First-principles data

Q: What does r2SCAN meta-GGA give for the (100) surface plane of Heusler Ru2NbAl?
A: The surface energy is 3.13 J/m2.

Q: What does r2SCAN meta-GGA give for the (102) surface of Ta4GeB (space group P4/nbm)?
A: The surface energy is 2.75 J/m2.

Q: What does r2SCAN meta-GGA give for the (010) surface plane of Ag2 Ge1 Hg1 S3 Se1 (space group #7)?
A: The surface energy is 0.17 J/m2.

Task: estimate the r2SCAN+U+rVV10 result for the (11-20) surface of CsMo3Cl7 (space group P-31c).
Answer: surface energy 0.22 J/m2

Task: estimate the r2SCAN meta-GGA result for the (11-1) surface of LaCoO3 (space group C2/c).
Answer: surface energy 1.19 J/m2

Task: estimate the DFT (PBEsol) result for the (111) surface plane of cobalt digermanide (CoGe2) (space group #64) (no spin).
Answer: surface energy 1.30 J/m2

Q: What does r2SCAN meta-GGA give for the (121) surface plane of Mg40 N32 Pb1 Zn7 (space group #44) (remark: may be polar)?
A: The surface energy is 1.30 J/m2.

Q: What does r2SCAN+rVV10 give for the (11-20) surface plane of Cd5 Se4 Te1 (space group #160)?
A: The surface energy is 0.43 J/m2.

Task: estimate the r2SCAN meta-GGA result for the (111) surface plane of Al1 Ge5 Ni1 Y2 (space group #38) (no spin).
Answer: surface energy 1.11 J/m2

Task: estimate the r2SCAN meta-GGA result for the (01-12) surface plane of Sn1 Ta8 (space group #148).
Answer: surface energy 2.45 J/m2

Task: estimate the r2SCAN meta-GGA result for the (100) surface of SrMg16Al12 (space group I-43m).
Answer: surface energy 0.78 J/m2

Q: What does r2SCAN meta-GGA give for the (213) surface plane of Be1 Mg1 P4 Sn2 (space group #82) (remark: may be polar)?
A: The surface energy is 0.94 J/m2.

Q: What does r2SCAN+rVV10 give for the (31-1) surface plane of Cs3 Ge1 Te3 (space group #15) (remark: may be polar)?
A: The surface energy is 0.33 J/m2.

Q: What does r2SCAN+rVV10 give for the (-111) surface plane of Br1 Cl4 Nb1 (space group #2)?
A: The surface energy is 0.14 J/m2.

Q: What does r2SCAN+rVV10 give for the (100) surface plane of N2 Zr5 (space group #15)?
A: The surface energy is 2.20 J/m2.

Task: estimate the r2SCAN meta-GGA result for the (001) surface plane of thorium oxide telluride (ThOTe) (space group #129).
Answer: surface energy 0.06 J/m2

Q: What does r2SCAN meta-GGA give for the (010) surface plane of Al24 Ga7 N32 Sc1 (space group #8)?
A: The surface energy is 2.40 J/m2.

Q: What does r2SCAN meta-GGA give for the (112) surface plane of Hf1 O1 Zr2 (space group #52)?
A: The surface energy is 1.99 J/m2.

Task: estimate the r2SCAN+rVV10 result for the (102) surface of YRhO3 (space group Pnma).
Answer: surface energy 2.27 J/m2

Task: estimate the r2SCAN+U+rVV10 result for the (110) surface of CoMn2O4 (space group I41/amd).
Answer: surface energy 1.48 J/m2

Q: What does r2SCAN meta-GGA give for the (021) surface plane of Au2 Pd1 Ti1 (space group #59)?
A: The surface energy is 1.38 J/m2.

Task: estimate the r2SCAN meta-GGA result for the (111) surface of Sr2Cu3O5 (space group Cmmm).
Answer: surface energy 0.98 J/m2

Q: What does r2SCAN meta-GGA give for the (001) surface plane of Al1 Li2 Mg6 (space group #69)?
A: The surface energy is 0.72 J/m2.

Task: estimate the r2SCAN meta-GGA result for the (114) surface plane of Ga9 Ru5 Sm2 (space group #139).
Answer: surface energy 1.57 J/m2

Task: estimate the r2SCAN meta-GGA result for the (11-1) surface plane of As1 Ca2 Mg1 N1 (space group #11).
Answer: surface energy 0.71 J/m2

Task: estimate the r2SCAN meta-GGA result for the (10-1) surface plane of C1 K1 O3 Rb1 (space group #15).
Answer: surface energy 0.36 J/m2

Task: estimate the r2SCAN+rVV10 result for the (310) surface plane of anti-Th3P4-type La4Bi3.
Answer: surface energy 0.91 J/m2

Q: What does r2SCAN meta-GGA give for the (01-18) surface plane of F1 Lu1 S1 (space group #166)?
A: The surface energy is 0.79 J/m2.

Task: estimate the r2SCAN meta-GGA result for the (11-22) surface plane of hexagonal lanthanum sesquioxide (space group #164).
Answer: surface energy 1.00 J/m2

Q: What does r2SCAN meta-GGA give for the (001) surface plane of In8 Sc7 Se16 Y1 (space group #12)?
A: The surface energy is 0.10 J/m2.

Task: estimate the r2SCAN meta-GGA result for the (001) surface plane of CrB-type YGe.
Answer: surface energy 1.11 J/m2

Q: What does r2SCAN meta-GGA give for the (011) surface plane of Al7 Au4 Y3 (space group #71)?
A: The surface energy is 1.27 J/m2.